tetragonal MgMnSn (P4/nmm, No. 129), AFM stacking of FM (100) layers by r2SCAN meta-GGA (remark: doubtful: it includes the strain energy of another functional's geometry) → energy relative to the ferromagnetic start -159.9 meV per Mn atom
tetragonal Sr$_{2}$LaMn$_{2}$O$_{7}$ (I4mm, No. 107), nonmagnetic calculation by WC (remark: doubtful: it includes the strain energy of another functional's geometry) → energy relative to the ferromagnetic start 965.4 meV per Mn atom
tetragonal Mn$_{2}$Hf$_{2}$CSi$_{2}$ (I4/mmm, No. 139), AFM stacking of FM (001) layers by AM05 (remark: doubtful: it includes the strain energy of another functional's geometry) → energy relative to the ferromagnetic start 1.53 meV per Mn atom
trigonal PbMn$_{2}$F$_{6}$ (P$\bar{3}$1m, No. 162), nonmagnetic calculation by LAK (remark: doubtful: it includes the strain energy of another functional's geometry) → energy relative to the ferromagnetic start 3703 meV per Mn atom
rhombohedral Cd$_{3}$MnTe$_{4}$ (R3m, No. 160), nonmagnetic calculation by DFT-LDA (remark: doubtful: it includes the strain energy of another functional's geometry) → energy relative to the ferromagnetic start 1592 meV per Mn atom
tetragonal MnPd$_{8}$ (I4/mmm, No. 139), AFM stacking of FM (110) layers by HSE12s (remark: doubtful: it includes the strain energy of another functional's geometry) → energy relative to the ferromagnetic start 219.5 meV per Mn atom
NbMnAl (P63/mmc), spins alternating (0001) planes by RPA@PBEsol (remark: doubtful: it includes the strain energy of another functional's geometry) → energy relative to the ferromagnetic start 302.6 meV per Mn atom
MnBr3 (R-3), no spin by DFT-LDA → energy relative to the ferromagnetic start 626.5 meV per Mn atom